[r²SCAN] Al3As4In2P (010) surface (Cm, #8), thickness t = 6.1 Å: surface energy per unit area = 0.80 J/m2
[DFT-LDA] Ir2PdY4 (10-11) surface (R-3m, #166), thickness t = 12.3 Å (remark: doubtful: it includes the strain energy of another functional's geometry): surface energy per unit area = 1.51 J/m2